Computed values

intermetallic Os2Al3 [I4/mmm], Al-site vacancy; r2SCAN (remark: not checked against measurements; uses lower magnetic states in which it wasn't relaxed); ΔVm (c axis) 7.7 Å^3; Vineyard prefactor of the jump rate, c-axis hop 2.8 THz; magnitude of the imaginary frequency at the saddle point along c 4.8 THz
dizirconium silicide [I4/mcm], V_Zr–V_Si complex; r2SCAN (remark: not checked against measurements; its lowest form is 2 × Si vacancy plus Si on Zr's site; a lower path may exist; uses lower magnetic states in which it wasn't relaxed); migration volume in the basal plane -2.3 Å^3; effective attempt frequency from the Vineyard formula, within the basal plane 27 THz; absolute value of the imaginary vibrational frequency at the transition state for diffusion within the basal plane 1.5 THz
intermetallic Al5W [P6_322], W self-interstitial; r2SCAN (remark: not checked against measurements; its lowest form is W on Al's site plus Al interstitial; a lower path may exist; may depend on the cell's size); migration volume in the basal plane 2.0 Å^3; effective attempt frequency from the Vineyard formula, within the basal plane 22 THz; absolute value of the imaginary vibrational frequency at the transition state for diffusion within the basal plane 0.9 THz
calcium monosilicide [Cmcm], Ca self-interstitial; r2SCAN (remark: not checked against measurements; a lower path may exist; uses lower magnetic states in which it wasn't relaxed); migration volume ΔVm along [010] 16.7 Å^3; ν0 (Vineyard), b-axis hop 6.6 THz; magnitude of the imaginary frequency at the saddle point along b 1.6 THz
Al5Mo [R-3c], Mo on Al's site paired with one Al vacancy; r2SCAN (remark: not checked against measurements); ΔVm (c axis) 0.5 Å^3; Vineyard prefactor of the jump rate, c-axis hop 12 THz; magnitude of the imaginary frequency at the saddle point along c 2.1 THz
intermetallic Ni5Al3 [Cmmm], Ni-site vacancy, with the a axis shorter than b; r2SCAN (remark: not checked against measurements); migration volume ΔVm along [010] 2.2 Å^3; ν0 (Vineyard), b-axis hop 12 THz; magnitude of the imaginary frequency at the saddle point along b 4.0 THz
AuAl [P21/m], interstitial Au, cell with β = 92°; r2SCAN (remark: not checked against measurements); activation volume of migration across (100) 1.8 Å^3; ν* (Vineyard) for the hop across (100) 3.6 THz; modulus of the imaginary mode frequency at the saddle, across (100) 0.7 THz
intermetallic Ru2Al3 [I4/mmm], Al self-interstitial; r2SCAN (remark: not checked against measurements; uses lower magnetic states in which it wasn't relaxed); migration volume in the basal plane 0.0 Å^3; effective attempt frequency from the Vineyard formula, within the basal plane 0.85 THz; absolute value of the imaginary vibrational frequency at the transition state for diffusion within the basal plane 0.9 THz
intermetallic Al4Ca [I4/mmm], Al self-interstitial; r2SCAN (remark: not checked against measurements); migration volume in the basal plane 9.5 Å^3; effective attempt frequency from the Vineyard formula, within the basal plane 0.83 THz; absolute value of the imaginary vibrational frequency at the transition state for diffusion within the basal plane 0.6 THz
hafnium monosilicide [Pnma], substitutional Hf on the Si sublattice paired with a single Si vacancy; r2SCAN (remark: not checked against measurements; uses lower magnetic states in which it wasn't relaxed); migration volume ΔVm (∥ a) 12.0 Å^3; Vineyard attempt frequency along a 4.0 THz; magnitude of the imaginary frequency at the saddle point for migration along a 2.7 THz
titanium trialuminide [I4/mmm], Ti-site vacancy, D022 structure; r2SCAN (remark: not checked against measurements); migration volume in the basal plane 1.8 Å^3; effective attempt frequency from the Vineyard formula, within the basal plane 70 THz; absolute value of the imaginary vibrational frequency at the transition state for diffusion within the basal plane 3.6 THz
vanadium trialuminide [I4/mmm], Al–vacancy pair on the V sublattice, D022 structure; r2SCAN (remark: not checked against measurements; uses lower magnetic states in which it wasn't relaxed); migration volume in the basal plane 9.0 Å^3; effective attempt frequency from the Vineyard formula, within the basal plane 450 THz; absolute value of the imaginary vibrational frequency at the transition state for diffusion within the basal plane 3.0 THz
IrSi [Pnma], Ir on Si's site paired with one Si vacancy; r2SCAN (remark: not checked against measurements; the perfect crystal would probably distort at 0 K; the crystal distorts easily, so it may depend on the cell); migration volume ΔVm along [010] 5.4 Å^3; ν0 (Vineyard), b-axis hop 2.0 THz; magnitude of the imaginary frequency at the saddle point along b 4.0 THz
Mo3Si [Pm-3n], Mo-Si divacancy; r2SCAN (remark: not checked against measurements); volume of migration 1.5 Å^3; Vineyard prefactor 13 THz; imaginary mode frequency at the transition state (absolute value) 1.7 THz
intermetallic Cu3Al [Pmmn], Cu-site vacancy, with the a axis shorter than b; r2SCAN (remark: not checked against measurements); ΔVm (c axis) 2.6 Å^3; Vineyard prefactor of the jump rate, c-axis hop 5.1 THz; magnitude of the imaginary frequency at the saddle point along c 2.6 THz
intermetallic Pd2Al3 [P-3m1], Al self-interstitial; r2SCAN (remark: not checked against measurements); ΔVm (c axis) 2.2 Å^3; Vineyard prefactor of the jump rate, c-axis hop 1.4 THz; magnitude of the imaginary frequency at the saddle point along c 3.1 THz